Calculated properties

Calculations on one HF molecule in a-SiO₂ with a low mass density with rev-vdW-DF2 on r2SCAN+rVV10 geometries (remark: not checked against measurements; the glass is a bond-switching model; in some cells one of the path's saddles is unconfirmed, so the barrier may be too low, or a lower path may be missing) yield an overall permeation barrier along the optimal minimum-energy path (MEP) through the glass, referenced to the isolated gas species (5-cell median) of -0.17 eV and an activation energy for diffusion, from the most stable site to the top of the easiest path through the glass (median of 5 cells) of 0.27 eV.
With r2SCAN+rVV10, we obtain for one H2O molecule in low-k organosilicate glass (SiCOH) with a 2:3 CH3:Si ratio (Si₂₇C₁₈O₄₅H₅₄ supercell) (remark: not checked against measurements; the glass is a bond-switching model; in some cells a lower path may be missing, or the top is approximate, as no saddle converged) an overall permeation barrier along the optimal minimum-energy path (MEP) through the glass, referenced to the isolated gas species (5-cell median) of -0.15 eV, a zero-point-corrected permeation barrier (maximum along the most favorable pathway through the glass, referenced to the isolated gas-phase species, median of 5 simulation cells) of -0.08 eV, an activation energy for diffusion, from the most stable site to the top of the easiest path through the glass (median of 5 cells) of 0.33 eV and an E_diff incl. ZPE (top of easiest path through the glass vs. lowest site, median of 5 cells) of 0.31 eV.